Relaxed structures from a DFT study of an O vacancy holding one H in amorphous In-Si-Zn oxide (In:Si:Zn = 3:1:2)

They can include metastable forms and reference structures, such as a clean host or a free molecule. Learned potentials proposed many of the starting structures, and made any amorphous part.

A periodic cell (In30O85Si10Zn20), relaxed in r2SCAN:
145
Lattice="12.1885 0 0 0 12.1885 0 0 0 12.1885" pbc="T T T"
O 2.791 11.099 0.031
O 12.079 1.459 0.172
Si 3.44 0.34 0.302
In 3.34 9.077 0.381
O 7.1 11.162 1.031
O 6.702 4.959 1.104
O 4.042 7.031 1.149
O 10.35 6.881 1.22
O 1.499 8.13 1.208
O 11.231 3.494 1.319
O 7.119 7.935 1.313
Zn 9.124 11.149 1.278
O 2.284 3.793 1.354
In 2.242 6.022 1.359
In 11.605 8.801 1.371
O 12.046 10.988 1.393
Zn 0.866 2.451 1.549
O 3.487 0.808 1.879
In 9.625 4.597 2.002
O 9.7 9.467 2.109
In 6.072 9.691 2.126
Zn 6.719 0.535 2.187
In 4.079 2.951 2.187
In 5.787 6.542 2.189
O 5.986 2.275 2.342
Zn 8.777 7.636 2.283
O 3.949 9.594 2.423
O 8.779 0.405 2.531
O 0.813 0.989 2.788
Si 0.356 11.62 2.79
O 8.588 2.968 2.972
O 8.209 5.649 3.137
O 4.983 4.986 3.314
In 1.969 8.63 3.263
O 1.651 10.741 3.253
In 3.622 11.491 3.433
In 6.802 3.855 3.538
O 2.052 6.397 3.484
O 11.971 8.237 3.533
Si 9.088 1.54 3.61
O 5.761 11.466 3.553
O 6.205 8.245 3.871
O 10.621 1.971 3.982
O 3.156 3.089 4.028
O 10.939 4.779 3.988
O 11.42 11.391 3.958
In 10.168 9.647 4.164
Zn 1.724 1.788 4.274
O 8.885 7.91 4.285
Si 11.117 3.31 4.759
In 0.248 6.438 4.781
O 8.073 10.077 4.795
In 3.433 5.031 4.874
O 2.967 0.508 5.021
O 8.313 1.087 4.99
O 2.991 9.262 5.048
O 0.492 3.044 5.067
In 8.987 5.965 5.14
Si 7.396 8.549 5.087
O 5.815 3.004 5.285
Zn 4.699 8.41 5.265
In 6.731 11.598 5.485
Zn 4.277 1.919 5.607
O 7.821 4.327 5.612
Zn 11.957 11.531 5.833
O 4.324 6.64 5.943
O 10.271 3.434 6.138
O 1.649 5.454 6.088
O 7.46 7.182 6.114
O 0.866 8.134 6.131
O 6.215 9.301 6.225
O 10.703 9.919 6.165
O 10.776 6.423 6.276
Si 2.029 9.243 6.401
Si 6.751 3.514 6.521
O 5.087 0.285 6.592
O 3.487 3.512 6.637
O 1.387 10.734 6.617
O 10.909 0.546 6.913
In 9.19 1.741 6.871
In 1.423 3.445 6.926
Zn 2.933 12.15 6.951
In 11.244 8.255 7.35
Zn 9.661 11.048 7.33
O 7.267 2.269 7.418
In 5.766 6.578 7.449
O 7.73 11.484 7.392
Zn 10.678 4.815 7.522
O 1.585 1.45 7.602
O 6.039 4.511 7.603
Zn 2.433 6.681 7.561
O 2.955 8.726 7.627
Zn 6.059 0.508 8.277
O 12.078 3.721 8.256
In 7.112 9.625 8.312
O 9.403 8.568 8.396
Zn 11.702 1.558 8.519
In 4.196 3.884 8.549
O 3.98 5.989 8.71
O 9.263 5.166 8.762
O 0.9 6.548 8.798
Zn 0.802 10.985 8.799
O 2.748 11.485 8.845
O 0.012 9.276 8.884
O 9.708 2.076 8.95
Zn 8.646 6.909 8.978
O 6.753 7.602 8.974
O 10.033 11.25 9.148
O 4.631 1.918 9.191
Zn 3.669 9.798 9.194
O 5.445 10.604 9.192
In 2.349 1.249 9.607
O 2.357 3.496 9.673
O 0.343 0.325 9.906
In 0.598 4.837 9.98
O 7.096 0.589 10.157
In 9.147 3.736 10.245
In 9.198 0.523 10.324
In 9.937 9.569 10.341
In 0.775 7.968 10.354
O 7.766 9.704 10.463
Zn 3.733 6.584 10.573
O 2.884 8.429 10.563
O 11.401 3.531 10.815
O 7.019 3.76 10.829
In 5.778 2.025 10.92
O 11.521 6.368 11.034
O 9.051 7.421 11.044
O 5.673 6.123 11.138
In 6.248 11.022 11.173
In 6.876 7.92 11.311
O 2.168 5.644 11.443
O 11.643 9.133 11.507
Zn 2.81 3.66 11.594
O 2.729 1.56 11.667
Zn 11.906 11.8 11.747
O 9.489 2.153 11.761
Si 6.103 4.707 11.839
Si 10.113 6.427 11.828
O 9.931 11.361 11.758
O 5.017 0.395 11.988
O 4.78 3.678 11.982
O 9.344 5.005 12.025
O 5.369 9.295 12.022
Si 11.02 2.638 12.11

A periodic cell (HIn30O84Si10Zn20, charge +1), relaxed in r2SCAN:
145
Lattice="12.1885 0 0 0 12.1885 0 0 0 12.1885" pbc="T T T"
Si 3.398 0.27 0.222
O 12.018 1.438 0.167
In 3.337 9.033 0.381
O 7.091 11.175 1.011
O 6.516 4.872 1.23
O 10.339 6.882 1.243
O 1.508 8.095 1.211
O 11.206 3.484 1.312
O 2.225 3.751 1.292
O 4.051 6.969 1.34
O 7.125 7.914 1.308
Zn 9.122 11.16 1.27
In 2.229 5.981 1.372
In 11.616 8.819 1.381
O 12.073 11 1.407
Zn 0.792 2.437 1.539
O 3.466 0.719 1.811
In 4.025 2.782 1.974
In 9.658 4.63 2.03
O 9.714 9.494 2.115
In 6.065 9.696 2.09
Zn 6.743 0.528 2.203
In 5.845 6.573 2.319
Zn 8.793 7.689 2.272
O 5.946 2.255 2.368
O 3.945 9.599 2.407
O 8.786 0.401 2.536
O 0.858 1.006 2.803
Si 0.378 11.638 2.807
O 8.599 2.963 2.944
O 8.179 5.636 3.138
In 1.981 8.624 3.255
O 1.661 10.743 3.28
In 3.63 11.481 3.436
In 6.819 3.85 3.467
O 2.029 6.366 3.52
O 11.981 8.252 3.529
O 5.768 11.462 3.547
Si 9.11 1.547 3.602
H 5.357 5.283 3.601
O 3.292 3.284 3.851
O 6.223 8.272 3.856
O 10.644 1.991 3.963
O 10.93 4.801 3.978
O 11.43 11.42 3.967
Zn 1.84 1.928 4.189
In 10.181 9.672 4.172
O 8.892 7.916 4.271
Si 11.156 3.327 4.734
In 0.214 6.469 4.799
O 8.089 10.081 4.807
In 3.299 5.063 4.949
O 3.026 0.62 4.952
O 8.326 1.105 4.981
O 0.556 3.117 4.991
O 2.994 9.248 5.041
In 8.981 5.978 5.138
Si 7.407 8.559 5.085
O 5.807 3.129 5.232
Zn 4.705 8.421 5.25
In 6.741 11.593 5.476
Zn 4.366 1.931 5.597
O 7.909 4.303 5.659
O 4.388 6.605 5.834
Zn 11.955 11.565 5.847
O 10.359 3.425 6.139
O 7.458 7.187 6.103
O 0.845 8.153 6.135
O 1.583 5.475 6.167
O 6.212 9.296 6.215
O 10.701 9.944 6.175
O 10.758 6.436 6.289
Si 2.023 9.249 6.388
Si 6.762 3.546 6.503
O 5.085 0.293 6.567
O 3.437 3.494 6.57
O 1.41 10.755 6.578
O 10.887 0.567 6.925
In 9.182 1.79 6.855
In 1.365 3.418 6.942
Zn 2.93 12.177 6.904
Zn 9.645 11.084 7.324
O 7.221 2.253 7.363
In 5.751 6.584 7.424
In 11.219 8.276 7.361
O 7.706 11.475 7.391
Zn 10.657 4.821 7.532
O 1.585 1.431 7.561
O 6.026 4.519 7.589
Zn 2.344 6.712 7.622
O 2.94 8.71 7.617
Zn 6.079 0.492 8.249
O 12.04 3.702 8.284
In 7.112 9.604 8.313
O 9.372 8.568 8.4
In 4.163 3.884 8.489
Zn 11.637 1.561 8.559
O 3.949 5.991 8.658
O 9.241 5.158 8.777
O 0.825 6.554 8.829
Zn 0.8 10.988 8.789
O 2.742 11.481 8.815
O 0.006 9.284 8.891
O 9.646 2.09 8.951
Zn 8.633 6.903 8.982
O 6.727 7.573 8.983
O 4.601 1.932 9.147
O 10.007 11.249 9.148
Zn 3.65 9.794 9.186
O 5.433 10.572 9.182
In 2.331 1.242 9.564
O 2.325 3.502 9.627
O 0.327 0.332 9.889
In 0.544 4.837 9.996
O 7.071 0.575 10.127
In 9.17 0.52 10.321
In 9.096 3.744 10.27
In 9.915 9.572 10.348
In 0.752 7.976 10.378
Zn 3.709 6.559 10.525
O 7.746 9.682 10.468
O 2.878 8.398 10.56
O 11.346 3.527 10.822
In 5.749 2.004 10.868
O 6.966 3.75 10.91
O 11.507 6.359 11.077
O 9.041 7.424 11.052
O 5.612 6.09 11.211
In 6.231 11 11.154
In 6.858 7.889 11.311
O 2.168 5.643 11.442
Zn 2.74 3.646 11.54
O 11.631 9.149 11.52
O 2.686 1.519 11.634
Zn 11.898 11.781 11.741
O 9.434 2.15 11.763
Si 10.088 6.428 11.85
O 9.92 11.359 11.751
O 4.974 0.364 11.918
Si 6.015 4.667 11.911
O 4.706 3.605 12.015
O 5.361 9.266 12.038
Si 10.967 2.624 12.11
O 9.289 5.02 12.059
O 2.756 11.031 12.14

A periodic cell (HIn30O84Si10Zn20, charge +1), relaxed in HSE06:
145
Lattice="12.1885 0 0 0 12.1885 0 0 0 12.1885" pbc="T T T"
Si 3.411 0.257 0.197
O 12.021 1.442 0.159
In 3.322 9.02 0.381
O 7.084 11.158 1.006
O 1.484 8.091 1.221
O 11.21 3.474 1.311
O 2.229 3.731 1.32
O 6.484 4.881 1.253
O 10.32 6.879 1.264
O 4.005 6.97 1.303
O 7.095 7.892 1.324
Zn 9.113 11.168 1.269
In 2.2 5.973 1.371
In 11.603 8.82 1.374
O 12.087 10.989 1.399
Zn 0.77 2.426 1.558
O 3.469 0.706 1.783
In 4.016 2.758 1.954
In 9.705 4.633 2.077
O 9.717 9.5 2.117
In 6.046 9.698 2.075
Zn 6.755 0.504 2.22
O 5.934 2.234 2.334
In 5.766 6.602 2.307
Zn 8.775 7.706 2.262
O 3.934 9.592 2.396
O 8.785 0.409 2.552
O 0.879 0.983 2.806
Si 0.384 11.622 2.802
O 8.616 2.964 2.966
O 8.192 5.567 3.206
In 6.804 3.852 3.326
In 1.949 8.618 3.25
O 1.667 10.733 3.274
In 3.631 11.473 3.401
O 2.014 6.352 3.509
O 11.967 8.243 3.525
O 5.761 11.453 3.542
Si 9.132 1.551 3.614
H 5.331 5.341 3.585
O 6.183 8.292 3.839
O 10.677 1.997 3.933
O 3.399 3.275 3.865
O 11.016 4.785 3.945
O 11.434 11.398 3.953
Zn 1.91 1.898 4.172
In 10.156 9.672 4.169
O 8.846 7.924 4.254
Si 11.237 3.317 4.693
In 0.193 6.473 4.798
O 8.065 10.086 4.792
O 3.11 0.618 4.921
O 0.637 3.103 4.934
In 3.277 5.074 4.942
O 8.379 1.115 5.003
O 2.952 9.199 5.032
Si 7.361 8.579 5.062
O 5.971 3.265 5.209
In 8.923 6.019 5.173
Zn 4.678 8.406 5.263
Zn 4.459 2.021 5.524
In 6.712 11.562 5.487
O 4.384 6.588 5.845
Zn 11.922 11.564 5.842
O 8.142 4.347 6.034
O 10.518 3.394 6.129
O 7.395 7.216 6.082
O 0.8 8.156 6.137
O 1.567 5.475 6.155
O 6.176 9.33 6.186
O 10.654 9.956 6.166
O 10.731 6.454 6.268
Si 1.986 9.244 6.378
O 5.137 0.383 6.534
O 3.446 3.512 6.546
Si 6.84 3.599 6.562
O 1.401 10.758 6.55
In 9.226 1.876 6.827
Zn 2.956 0.022 6.871
O 10.868 0.569 6.94
In 1.36 3.413 6.914
In 11.188 8.305 7.349
Zn 9.611 11.119 7.331
O 7.241 2.252 7.371
In 5.729 6.561 7.44
O 7.663 11.428 7.403
O 1.629 1.45 7.535
Zn 10.647 4.821 7.518
O 6.007 4.509 7.628
Zn 2.323 6.709 7.63
O 2.904 8.702 7.601
Zn 6.173 0.647 8.187
O 12.066 3.707 8.282
In 7.054 9.593 8.323
O 9.392 8.554 8.432
In 4.134 3.877 8.475
Zn 11.619 1.588 8.573
O 3.933 5.978 8.667
Zn 0.803 11.003 8.753
O 2.746 11.493 8.78
O 9.631 2.106 8.949
O 9.316 5.177 8.852
O 0.833 6.539 8.865
O 0.026 9.285 8.864
Zn 8.634 6.9 9.021
O 6.728 7.557 8.963
O 4.627 1.96 9.146
Zn 3.595 9.775 9.188
O 5.392 10.451 9.244
O 9.983 11.25 9.158
In 2.329 1.239 9.54
O 2.328 3.488 9.632
O 0.331 0.344 9.863
In 0.543 4.829 10.003
O 7.063 0.565 10.12
In 9.154 0.528 10.309
In 9.109 3.751 10.296
In 0.707 7.982 10.366
In 9.88 9.582 10.351
Zn 3.67 6.539 10.535
O 7.729 9.656 10.477
O 2.827 8.375 10.583
O 11.354 3.526 10.825
In 5.751 1.999 10.865
O 6.976 3.734 10.949
O 11.496 6.355 11.106
O 9.007 7.391 11.088
In 6.211 10.98 11.144
O 5.616 6.077 11.224
In 6.842 7.882 11.326
Zn 2.739 3.619 11.55
O 2.153 5.593 11.467
O 11.58 9.128 11.512
O 2.699 1.497 11.604
O 9.904 11.376 11.746
Zn 11.875 11.796 11.734
O 9.445 2.144 11.751
O 4.985 0.359 11.905
Si 6.012 4.656 11.923
Si 10.077 6.415 11.873
O 4.711 3.591 12.024
Si 10.97 2.624 12.107
O 9.305 4.997 12.106
O 5.356 9.252 12.064
O 2.782 11.017 12.119

A periodic cell (In30O85Si10Zn20), relaxed in HSE06:
145
Lattice="12.1885 0 0 0 12.1885 0 0 0 12.1885" pbc="T T T"
O 2.839 11.09 0.02
O 12.09 1.472 0.158
Si 3.468 0.335 0.288
In 3.337 9.068 0.386
O 7.083 11.154 1.041
O 6.682 4.965 1.12
O 4.018 7.025 1.141
O 10.358 6.896 1.215
O 1.489 8.131 1.214
O 11.245 3.491 1.309
O 7.101 7.927 1.329
Zn 9.104 11.153 1.283
O 2.307 3.778 1.368
In 2.231 6.016 1.362
In 11.597 8.804 1.36
O 12.059 10.982 1.386
Zn 0.862 2.447 1.555
O 3.502 0.8 1.864
In 9.663 4.586 2.022
O 9.705 9.471 2.11
In 6.058 9.689 2.125
Zn 6.711 0.534 2.21
In 4.076 2.932 2.202
In 5.75 6.549 2.169
Zn 8.773 7.626 2.28
O 5.98 2.29 2.352
O 3.946 9.593 2.418
O 8.767 0.422 2.538
O 0.824 0.977 2.789
Si 0.362 11.609 2.784
O 8.589 2.978 2.985
O 8.267 5.643 3.142
O 1.657 10.735 3.244
O 5.005 5.018 3.344
In 1.944 8.626 3.257
In 3.62 11.486 3.411
In 6.808 3.875 3.522
O 2.04 6.394 3.47
O 11.964 8.231 3.529
Si 9.087 1.55 3.618
O 5.748 11.466 3.562
O 6.186 8.26 3.868
O 11.425 11.374 3.946
O 10.624 1.98 3.974
O 3.17 3.099 4.035
O 11.013 4.766 3.969
In 10.151 9.649 4.157
Zn 1.747 1.775 4.271
O 8.858 7.93 4.283
Si 11.144 3.309 4.751
In 0.245 6.436 4.774
O 8.055 10.086 4.795
In 3.433 5.038 4.876
O 2.999 0.499 5.007
O 8.333 1.09 5.003
O 2.958 9.221 5.041
O 0.502 3 5.085
In 8.964 6.003 5.15
Si 7.371 8.565 5.08
O 5.839 3.02 5.275
Zn 4.683 8.399 5.273
In 6.713 11.579 5.495
Zn 4.298 1.93 5.602
O 7.837 4.351 5.621
Zn 11.929 11.522 5.828
O 4.323 6.63 5.963
O 10.292 3.452 6.121
O 1.647 5.451 6.071
O 7.435 7.201 6.104
O 0.834 8.13 6.134
O 6.194 9.314 6.217
O 10.664 9.927 6.156
O 10.76 6.434 6.257
Si 2.003 9.232 6.394
Si 6.764 3.531 6.509
O 5.113 0.311 6.591
O 3.486 3.52 6.637
O 1.378 10.728 6.594
O 10.894 0.542 6.922
In 9.221 1.778 6.853
In 1.428 3.446 6.922
Zn 2.925 12.15 6.941
In 11.225 8.279 7.334
Zn 9.632 11.056 7.345
O 7.295 2.286 7.399
O 7.697 11.451 7.408
Zn 10.685 4.829 7.521
In 5.768 6.562 7.453
O 1.604 1.462 7.602
O 6.041 4.506 7.596
Zn 2.44 6.676 7.565
O 2.935 8.721 7.614
Zn 6.131 0.627 8.235
O 12.094 3.732 8.249
In 7.041 9.625 8.324
O 9.444 8.55 8.43
Zn 11.696 1.57 8.524
In 4.191 3.883 8.542
O 3.991 5.973 8.721
O 9.276 5.165 8.775
O 0.936 6.525 8.829
Zn 0.794 10.993 8.791
O 2.738 11.491 8.835
O 9.699 2.082 8.948
O 0.047 9.266 8.852
Zn 8.648 6.911 9.005
O 6.756 7.598 8.953
O 4.672 1.949 9.185
Zn 3.622 9.783 9.205
O 10.026 11.248 9.161
O 5.405 10.528 9.252
In 2.341 1.245 9.6
O 2.367 3.482 9.677
O 0.341 0.335 9.896
In 0.617 4.828 9.986
O 7.098 0.582 10.153
In 9.192 0.528 10.315
In 9.164 3.747 10.252
In 0.745 7.968 10.338
In 9.906 9.575 10.347
O 7.75 9.687 10.469
Zn 3.712 6.569 10.58
O 2.849 8.412 10.587
O 11.412 3.538 10.809
In 5.797 2.03 10.913
O 7.046 3.759 10.854
O 11.513 6.367 11.027
O 5.689 6.124 11.148
O 9.026 7.396 11.063
In 6.233 11.011 11.176
In 6.869 7.92 11.329
O 2.166 5.606 11.468
O 11.608 9.118 11.493
O 2.749 1.54 11.645
Zn 2.831 3.641 11.601
O 9.508 2.155 11.744
Zn 11.879 11.818 11.748
Si 6.114 4.706 11.845
Si 10.115 6.425 11.835
O 9.911 11.374 11.758
O 5.043 0.409 11.983
O 4.8 3.674 11.962
O 5.37 9.285 12.045
Si 11.029 2.646 12.099
O 9.371 4.994 12.051

A periodic cell (HIn30O84Si10Zn20, charge -1), relaxed in r2SCAN:
145
Lattice="12.1885 0 0 0 12.1885 0 0 0 12.1885" pbc="T T T"
O 2.446 11.106 0.136
O 12.053 1.414 0.235
Si 3.284 0.28 0.277
In 3.249 9.142 0.36
O 3.902 6.96 0.797
O 7.141 11.107 0.904
O 6.384 4.977 1.003
O 6.007 2.05 1.074
O 11.265 3.488 1.349
In 2.12 5.994 1.342
O 10.311 6.898 1.303
O 7.065 7.92 1.296
O 1.454 8.131 1.256
Zn 9.162 11.154 1.277
O 2.383 3.761 1.384
In 11.569 8.82 1.408
Zn 0.949 2.405 1.515
O 11.993 11.001 1.481
Zn 6.763 0.543 1.946
O 3.514 0.75 1.855
In 5.581 6.631 2.011
In 9.682 4.585 2.103
In 6.066 9.75 2.067
In 4.241 2.807 2.183
O 9.676 9.487 2.151
Zn 8.71 7.675 2.284
O 3.941 9.561 2.393
O 8.727 0.388 2.538
O 0.875 0.997 2.834
Si 0.37 11.636 2.85
O 8.489 2.941 2.952
In 6.626 3.839 3.15
O 8.121 5.552 3.174
In 1.926 8.62 3.299
O 1.666 10.739 3.293
In 3.649 11.473 3.441
H 4.877 6.046 3.504
O 2.017 6.364 3.491
O 5.803 11.594 3.464
Si 9.044 1.54 3.603
O 11.947 8.232 3.563
O 6.231 8.482 3.848
O 10.596 1.97 3.89
O 10.983 4.72 3.977
O 11.447 11.41 4.031
O 3.314 3.184 4.096
In 10.207 9.643 4.212
Zn 1.851 1.837 4.281
O 8.839 7.947 4.25
Si 11.163 3.24 4.737
In 0.191 6.406 4.803
O 8.166 10.16 4.872
O 3.106 0.577 4.997
O 8.293 1.119 5.001
In 3.371 5.056 5.037
O 3.02 9.226 5.037
O 0.546 3.014 5.055
Si 7.381 8.686 5.074
In 8.834 6.051 5.159
Zn 4.754 8.404 5.219
O 5.951 3.459 5.355
In 6.747 11.673 5.473
Zn 4.453 2.121 5.664
O 4.36 6.652 5.947
Zn 11.98 11.515 5.909
O 10.339 3.283 6.117
O 7.347 7.326 6.085
O 0.884 8.123 6.114
O 1.593 5.454 6.164
O 10.721 6.407 6.241
O 6.181 9.488 6.179
O 10.761 9.862 6.217
O 8.148 4.56 6.34
Si 2.052 9.227 6.387
O 5.168 0.469 6.583
O 1.455 10.734 6.584
Si 6.837 3.723 6.71
O 3.509 3.572 6.772
Zn 2.98 0.023 6.92
In 9.148 1.691 6.914
O 10.905 0.528 6.954
In 1.416 3.416 6.998
Zn 9.691 10.997 7.35
O 7.229 2.325 7.448
In 11.316 8.168 7.421
O 7.781 11.57 7.388
Zn 10.504 4.727 7.45
O 1.625 1.422 7.583
In 5.67 6.617 7.563
O 2.946 8.684 7.624
Zn 2.332 6.689 7.678
O 6.01 4.58 7.841
O 11.998 3.696 8.244
In 7.093 9.697 8.246
Zn 6.085 0.798 8.3
O 9.495 8.533 8.442
Zn 11.653 1.557 8.578
In 4.187 3.918 8.777
O 3.872 6.054 8.81
O 0.691 6.598 8.769
Zn 0.841 11.007 8.815
O 2.774 11.491 8.821
O 6.819 7.671 8.905
O 0.054 9.308 8.916
O 9.657 2.068 8.989
O 9.453 5.235 8.965
Zn 8.653 6.907 8.991
Zn 3.621 9.762 9.177
O 5.4 10.469 9.167
O 10.029 11.272 9.167
O 4.629 1.911 9.312
In 2.395 1.253 9.606
O 2.236 3.486 9.655
O 0.371 0.346 9.916
In 0.458 4.844 9.956
O 7.051 0.605 10.177
In 9.138 3.726 10.325
In 9.957 9.582 10.34
In 9.149 0.508 10.364
In 0.726 7.957 10.405
O 7.783 9.747 10.411
O 2.804 8.457 10.571
O 7.066 3.778 10.821
Zn 3.708 6.611 10.751
O 11.368 3.487 10.86
O 5.796 6.262 10.98
O 11.487 6.374 11.136
O 9.044 7.457 11.121
In 6.188 10.997 11.08
In 5.755 1.975 11.169
O 4.648 3.961 11.33
In 6.909 8.007 11.283
O 1.985 5.643 11.428
O 11.644 9.17 11.55
Zn 2.706 3.676 11.592
Si 6.056 4.79 11.62
O 4.713 0.133 11.713
O 2.617 1.581 11.725
O 9.475 2.123 11.829
O 9.967 11.364 11.766
Zn 11.966 11.76 11.774
Si 10.069 6.433 11.908
O 5.314 9.298 12.036
O 9.308 5.012 12.141
Si 11.007 2.602 12.168

A periodic cell (HIn30O84Si10Zn20, charge -1), relaxed in HSE06:
145
Lattice="12.1885 0 0 0 12.1885 0 0 0 12.1885" pbc="T T T"
O 2.492 11.1 0.145
O 12.058 1.435 0.224
Si 3.31 0.281 0.274
In 3.248 9.134 0.362
O 3.886 6.955 0.78
O 7.124 11.097 0.92
O 6.388 4.976 0.981
O 5.992 2.045 1.056
In 2.123 5.988 1.348
O 10.309 6.919 1.3
O 7.053 7.916 1.303
O 1.45 8.131 1.26
Zn 9.14 11.161 1.288
O 11.263 3.486 1.353
O 2.417 3.749 1.394
In 11.567 8.825 1.398
Zn 0.96 2.402 1.511
O 12.016 10.996 1.472
O 3.532 0.765 1.846
Zn 6.751 0.545 1.951
In 5.567 6.614 1.96
In 9.69 4.573 2.117
In 6.052 9.745 2.073
In 4.277 2.826 2.186
O 9.689 9.498 2.154
Zn 8.708 7.683 2.285
O 3.94 9.569 2.39
O 8.72 0.406 2.548
O 0.885 0.989 2.83
Si 0.383 11.63 2.843
O 8.486 2.946 2.976
In 6.64 3.865 3.201
O 8.16 5.544 3.198
In 1.91 8.623 3.288
O 1.679 10.74 3.288
In 3.651 11.487 3.415
H 4.904 6.093 3.481
O 2.007 6.361 3.477
O 5.793 11.603 3.473
Si 9.044 1.547 3.619
O 11.947 8.236 3.56
O 6.231 8.509 3.845
O 10.596 1.982 3.905
O 11.045 4.716 3.959
O 11.458 11.398 4.017
O 3.327 3.198 4.091
O 8.828 7.969 4.249
In 10.196 9.651 4.207
Zn 1.871 1.84 4.268
Si 11.186 3.251 4.735
In 0.189 6.414 4.795
O 8.156 10.174 4.879
O 3.12 0.571 4.986
O 8.315 1.117 5.022
In 3.349 5.049 5.047
O 2.992 9.169 5.029
O 0.555 2.985 5.075
Si 7.367 8.706 5.071
In 8.821 6.088 5.178
Zn 4.747 8.383 5.203
O 5.968 3.437 5.364
In 6.741 11.671 5.48
Zn 4.457 2.119 5.662
O 4.394 6.615 5.922
Zn 11.958 11.512 5.903
O 10.357 3.329 6.11
O 7.341 7.349 6.077
O 0.854 8.118 6.123
O 1.584 5.454 6.155
O 10.716 6.429 6.226
O 6.16 9.49 6.17
O 10.725 9.883 6.211
O 8.135 4.575 6.32
Si 2.033 9.21 6.379
O 5.19 0.479 6.577
O 1.451 10.722 6.556
Si 6.847 3.722 6.71
O 3.495 3.571 6.773
Zn 2.951 0.016 6.906
In 9.187 1.752 6.901
O 10.889 0.533 6.96
In 1.414 3.41 7.003
O 7.269 2.336 7.449
In 11.297 8.209 7.401
Zn 9.657 11.021 7.364
O 7.738 11.516 7.411
Zn 10.544 4.768 7.464
O 1.628 1.427 7.593
In 5.667 6.592 7.558
O 2.935 8.67 7.608
Zn 2.319 6.683 7.693
O 6.005 4.565 7.836
In 7.015 9.683 8.242
Zn 6.11 0.825 8.289
O 12.017 3.707 8.253
O 9.539 8.513 8.482
Zn 11.653 1.561 8.59
In 4.182 3.907 8.77
O 3.877 6.037 8.804
O 0.715 6.569 8.809
Zn 0.83 11.016 8.821
O 2.764 11.493 8.811
O 6.814 7.661 8.872
O 0.099 9.297 8.881
O 9.663 2.071 8.993
O 9.437 5.223 8.956
Zn 8.656 6.91 9.018
Zn 3.574 9.748 9.181
O 5.363 10.414 9.216
O 10.03 11.27 9.183
O 4.647 1.917 9.31
In 2.4 1.246 9.603
O 2.25 3.471 9.658
O 0.374 0.354 9.919
In 0.482 4.834 9.979
O 7.055 0.59 10.187
In 9.153 3.735 10.327
In 9.145 0.515 10.356
In 0.691 7.964 10.392
In 9.918 9.589 10.351
O 7.758 9.723 10.412
O 2.768 8.442 10.588
Zn 3.685 6.597 10.748
O 7.085 3.778 10.814
O 11.372 3.503 10.866
O 5.806 6.264 10.972
O 11.482 6.378 11.141
O 9.02 7.432 11.132
In 6.181 10.984 11.089
In 5.77 1.976 11.16
O 4.669 3.962 11.303
In 6.9 8.003 11.301
O 1.985 5.598 11.457
O 11.604 9.157 11.537
Zn 2.737 3.657 11.598
Si 6.07 4.789 11.601
O 4.732 0.14 11.705
O 2.63 1.564 11.71
O 9.487 2.129 11.814
O 9.941 11.376 11.77
Zn 11.93 11.785 11.778
Si 10.069 6.433 11.917
O 5.311 9.289 12.051
Si 11.008 2.616 12.168
O 9.329 5.006 12.164
